Calculated properties

Within DFT-r2SCAN, LaPd8Bi2 (Immm) is found to have a heat of formation of -0.4 eV per atom.
Within DFT-r2SCAN, CaTaB4 (P6/mmm, No. 191) is found to have a heat of formation of -0.6 eV per atom.
SrCa2Ga2 (C2/m, No. 12) was studied in DFT-r2SCAN, where its heat of formation equals -0.4 eV per atom.
Within r2SCAN+rVV10, VS2 (R-3m) is found to have a heat of formation of -1.0 eV per atom.
Within DFT-r2SCAN, NiZn3 (I4/mmm) is found to have a heat of formation of -0.2 eV per atom.
BaSb2Se4 (P21/c) was studied in r2SCAN+rVV10, where its heat of formation equals -0.9 eV per atom.
Within r2SCAN+rVV10, RbYZnBr6 (P312) is found to have a heat of formation of -1.7 eV per atom.
Within DFT-r2SCAN, CaCuPuS3 (Cmcm, No. 63) is found to have a heat of formation of -1.8 eV per atom.
Within DFT-r2SCAN, NbMoNi14 (P4/mmm, No. 123) is found to have a heat of formation of 0.0 eV per atom.
Sr2Ti13O22 (C2) was studied in r2SCAN+U, where its heat of formation equals -3.2 eV per atom.
Within DFT-r2SCAN, Pd4InSn12 (Im-3) is found to have a heat of formation of -0.2 eV per atom.
Li2HgCl4 (P-42m) was studied in r2SCAN+rVV10, where its heat of formation equals -1.5 eV per atom.